At the r2SCAN+D4 level, Ta2VO3(AsO4)3 in P-1 shows a rigidity modulus of 61 GPa and a Young's modulus (Y) of 144 GPa. According to r²SCAN, Fe3Mn3Ru2Sc2Zr2 in P-6m2 has a rigidity modulus of 65 GPa and a Young's modulus (Y) of 163 GPa. According to r²SCAN, platinum titanium oxide (PtTi9O20) in Cmmm has a total magnetic moment per atom of 0.0 Bohr magnetons per atom. At the r²SCAN level, Ir5HgSn6 intermetallic in P-3m1 shows an atomic volume of 20 Å³/atom. At the PBEsol level, holmium scandium ruthenium silicide (Ho2ScRu2Si3) in Cmcm (remark: 4f levels left out) shows a calculated bandgap energy of 0.0 eV. At the r²SCAN level, ThMgAu2Al intermetallic in P4/nmm shows a rigidity modulus of 24 GPa and a Young's modulus (Y) of 65 GPa. At the HSE06 level, NaPO3NH3 in R-3 shows a calculated minimum direct band gap of 6.86 eV. According to r²SCAN, the (100) surface of ZnTeO4 in P2/c has a surface energy per unit area of 0.9 J/m2. At the r²SCAN level, Rb2Sr2GeNb2O10 in Ccce shows a theoretical density of 5.38 g/cm3, a signed distance to the hull of all other phases (positive above) of 21 meV per atom and a cohesive energy (E_coh) of 5.70 eV atom⁻¹. At the r²SCAN level, V6RhAl intermetallic in Pm-3 shows a bulk modulus B of 204 GPa. At the PET-MAD, on structures that it relaxed and DFT didn't level, the (210) surface of Co3WN4 in Pmn21 (remark: on (210), with the saddle 0.21 eV below the gas) shows an energy barrier for dissociating gaseous NH3 on the surface from a machine learning force field (MLFF), with structures optimised by the same model of 0.00 eV. At the r2SCAN+U level, NaTl2CrF6 in Fm-3m shows a calculated minimum direct band gap of 3.52 eV. At the HSE06 level, strontium copper phosphide (SrCuP) in P63/mmc shows a calculated bandgap energy of 0.3 eV. According to HSE06, strontium gold titanium oxide (SrAu2TiO4) in C2/c has an E_f of -1.9 eV atom⁻¹. At the r²SCAN level, As3B4Fe12 in P42/mmc shows a theoretical density of 7.48 g/cm3, a signed distance to the hull of all other phases (positive above) of 79 meV per atom, a cohesive energy (E_coh) of 4.81 eV atom⁻¹ and a density of states at the Fermi level of 0.44 per eV per atom. According to r2SCAN+U, sodium manganese oxide (Na4Mn11O24) in C2/m (remark: the magnetic order is undecided) has a total magnetic moment per atom of 0.8 Bohr magnetons per atom.